## ordered Sn₀.₂₅Si₀.₃₇₅Ge₀.₃₇₅ (space group Pm), +1% uniaxial strain along [001]
DFT-LDA results
V/N: 24.2 Å^3/atom

## IrCuAl₂ (space group Cmme)
r2SCAN meta-GGA results
remark: doubtful
λ: 0.193
electronic MFP λ_e (T = 300 K): 59.27 nm

## ordered Hf₀.₅Zr₀.₅SeTe (space group P3m1)
LDA (VWN) results
density of electronic states g(E) within roughly 0.2 eV on either side of the Fermi level: 0.213 states/eV per atom

## ordered Ba₀.₅Sr₀.₅Zn₂ (space group Immm)
DFT (PBEsol) results
remark: without LO-TO splitting
highest optical phonon frequency at Γ: 155 cm-1

## Ni3Ag3Sn2 (space group P-6m2)
SevenNet-l3i5 (machine-learned potential) results
formation energy per atom: 0.04 eV/atom

## V₂Al (space group I4/mmm)
HSE06 hybrid DFT results
formation energy per atom: -0.28 eV/atom

## PdTe₅ (space group Cmmm), at 1.5 GPa
r2SCAN+rVV10 results
computed energy band gap: 0.00 eV

## Cu₃Nb₂O₈ (space group P-1)
DFT (PBEsol) results
remark: not the ground state
lowest optical-branch frequency at the BZ center (negative for an imaginary mode): 104.4 cm-1